r2SCAN run on BiTi2Sb3 (Fmm2, #42), (010) surface finished: surface energy σ = 0.8 J/m2
r2SCAN run on BaBPO5 (P3221), (10-10) surface finished: surface energy σ = 0.5 J/m2